Rb5AgO2Te (space group P4/mmm) | DFT (r2SCAN) | heat of formation -1.1 eV/atom
NiSi (space group C2, no. 5) | AM05 (remark: doubtful: it includes the strain energy of another functional's geometry) | heat of formation -0.4 eV/atom; vs measured: NiSi (Pnma): formation enthalpy = -0.464 eV/atom (298 K)
Ge₃Hg₃Se₅Te (space group C2/m, no. 12) | hybrid DFT (HSE06) (remark: doubtful: it includes the strain energy of another functional's geometry) | heat of formation -0.1 eV/atom
CaMg₅Ga₂ (space group Immm, no. 71) | DFT (PBEsol) | heat of formation -0.2 eV/atom
MgPb₂Sn₂Te₅ (space group R3m, no. 160) | vdW-DF-C09 | heat of formation -0.5 eV/atom
CdHg3Sn2Si2P8 (space group C2) | optB86b-vdW (remark: doubtful: it includes the strain energy of another functional's geometry) | heat of formation 0.0 eV/atom
YCuPb (space group P63/mmc) | r²SCAN+rVV10 | heat of formation -0.5 eV/atom
Nb₂WRe₅ (space group Imm2, no. 44) | DFT (PBEsol) | heat of formation 0.0 eV/atom
Ba2TiMoO6 (space group Fm-3m) | DFT (r2SCAN) | heat of formation -3.1 eV/atom
WLi₆ (space group Fm-3m, no. 225) | OFR2 (remark: doubtful: a missing or small moment may come from starting with too little spin, or none) | heat of formation 0.8 eV/atom
Co2Si (space group P63/mmc) | DFT (PBEsol) | heat of formation -0.4 eV/atom; vs measured: Co2Si (Pnma): formation enthalpy = -117.2 kJ/mol, or -0.4049 eV/atom (298 K)
Ni2CuSn (space group P4/mmm) | DFT (PBEsol) | heat of formation -0.2 eV/atom
C₈H₄F₂O₂ (space group C2/c, no. 15) | rVV10 | heat of formation -0.4 eV/atom
MnRh₂Al (space group P4/mmm, no. 123) | DFT (PBEsol) | heat of formation -0.6 eV/atom
Co2Pt2Cu3 (space group I4mm) | SOGGA (remark: doubtful: it includes the strain energy of another functional's geometry) | heat of formation 0.0 eV/atom
Al₆BAs₇ (space group R3m, no. 160) | DFT (r2SCAN) | heat of formation -0.5 eV/atom
MgPb₃SnSe₅ (space group R3m, no. 160) | DFT (PBEsol) | heat of formation -0.6 eV/atom
PbGeSi₃ (space group C2/m, no. 12) | SOGGA11 | heat of formation 0.2 eV/atom
Hf₄TiBN₄ (space group I4/m, no. 87) | DFT (PBEsol) | heat of formation -1.7 eV/atom
CaAgAs (space group P-6m2, no. 187) | RPA@r²SCAN (remark: doubtful: it includes the strain energy of another functional's geometry) | heat of formation -0.7 eV/atom
Ba₃OS₂ (space group P-3m1, no. 164), P3m1-type order, 17% pairs of dissimilar atoms | DFT-LDA (remark: doubtful: it includes the strain energy of another functional's geometry) | heat of formation -2.4 eV/atom
BeHgSiSe₄ (space group I-4, no. 82) | PET-OMAD-S (machine-learned potential) | heat of formation -0.5 eV/atom
H₄Hg₂N₂BrCl (space group Pmm2, no. 25) | rev-vdW-DF2 | heat of formation -0.4 eV/atom
NdAgSeTe (space group R-3m) | DFT (PBEsol) | heat of formation -1.1 eV/atom